Calculated properties

Compound, System, Functional, r(Zr–O_leaving) [angstrom], Internuclear separation R(Zr–F) of the new bond [angstrom], Entering group–reaction centre–leaving group bond angle [degrees]
second intermediate in the aqueous cleavage of the Zr-O bond of Zr(OSiH3)2(OH)-OSiH3 (a cluster model of a silicate of Zr) by HF, "3 further explicit waters, etchant at 1 mol/L, a path on which the metal first binds the new group; at this point: with the bond whole and a new group other than water on the metal", B3LYP-D4/C-PCM, 2.334, 2.049, 82